{"compound": "CsMg2Cd2As3", "space_group": "No. 47", "system": "neutral antisite cadmium on the arsenic sublattice (CdAs) (8-fold site), 32-atom cell, from the pure elements", "method": "PET-OMat-S+D3(BJ) (machine-learned potential)", "E_form [eV]": 2.11}
{"compound": "ScSb3Se3Te3", "space_group": "Cm", "system": "neutral Se interstitial, 30-atom cell", "method": "r2SCAN+D3(BJ)", "theoretical largest energy gap near the Fermi level [eV]": 0.361, "theoretical HOMO-LUMO energy gap ΔE_HL [eV]": 0.361}
{"compound": "La6P5S", "space_group": "No. 12", "method": "optB88-vdW", "D(E) averaged from about 0.4 eV below to about 0.4 eV above E_F [states/eV per atom]": 0.216}
{"compound": "gamma-Nb4N3", "space_group": "I4/mmm", "system": "Se substituting for N (site 1 of 2), 1 in 15", "method": "SOGGA11", "remark": "doubtful: it includes the strain energy of another functional's geometry", "substitutional energy [eV]": 4.21}
{"compound": "KScTe2", "space_group": "No. 63", "method": "r²SCAN", "a-axis lattice constant [Å]": 4.303, "unit cell dimension b [Å]": 7.446, "c-axis lattice parameter [Å]": 16.35, "mass per unit volume [g cm⁻³]": 4.301, "mean NN distance [Å]": 3.099, "average nearest-neighbor distance around K (CN = 6) [Å]": 3.499}
{"compound": "BaAg2SiS2Te2", "space_group": "No. 5", "system": "(100) surface plane, 17.8 Å film", "method": "HSE12s", "remark": "doubtful: the cells may differ in a second way, such as a distortion that only some of them made, so their differences needn't come from the stated change", "theoretical VBM–CBM gap [eV]": 1.92}
{"compound": "Pd4Cu3Ga2", "system": "film with its surfaces parallel to the (10-10) planes, about 7 Å thick (on the ordered crystal's own axes), with Zn for the outermost Cu", "method": "HSE", "theoretical VBM–CBM gap [eV]": 0.00}
{"compound": "Zr6Al2P", "space_group": "No. 189", "system": "(10-10) surface plane, 13.0 Å film", "method": "HSE", "WF [eV]": 3.67}
{"compound": "Pt5Se6Te4", "space_group": "P3m1", "method": "r2SCAN+D3(BJ)-ATM", "D(E) averaged from about 0.4 eV below to about 0.4 eV above E_F [states/eV per atom]": 0.301}
{"compound": "Cr2RhN", "space_group": "No. 160", "system": "(11-20) surface plane, 8.0 Å film", "method": "r2SCAN+rVV10", "theoretical VBM–CBM gap [eV]": 0.00}
{"compound": "Pt2AgTe3", "space_group": "No. 164", "method": "GGA-PBEsol", "remark": "without LO-TO splitting", "maximum zone-center phonon frequency (no LO-TO splitting) [cm⁻¹]": 199}
{"compound": "ZrPt4Hg4", "space_group": "No. 139", "method": "GGA-PBEsol", "formation energy per atom [eV atom⁻¹]": -0.08}
{"compound": "Fe2Co3Pd", "space_group": "No. 156", "method": "EAM (force field)", "arithmetic mean of the Voigt and Reuss shear moduli [GPa]": 47.90, "isotropic Young's modulus in the Voigt–Reuss–Hill (VRH) scheme [GPa]": 130.4, "elastic tensor component C11 [GPa]": 222.2, "elastic tensor component C12 [GPa]": 149.5, "elastic tensor component C13 [GPa]": 98.49, "elastic tensor component C33 [GPa]": 270.0}
{"compound": "HfRuNiZn", "space_group": "No. 47", "system": "titanium atom occupying a hafnium lattice site (TiHf), 12.5% Ti", "method": "rMS-RPBEl", "D(E) averaged from about 0.4 eV below to about 0.4 eV above E_F [states/eV per atom]": 0.267}
{"compound": "Mg2HgZnS4", "space_group": "No. 156", "method": "GGA-PBEsol", "bulk modulus K [GPa]": 62}
{"compound": "HfSe3 (hafnium triselenide)", "system": "neutral vacancy on the selenium sublattice (VSe) (4-fold site) in a sheet, 32-atom cell, Hf-rich", "method": "HSE", "remark": "doubtful: it includes the strain energy of another functional's geometry", "E_form [eV]": 1.63}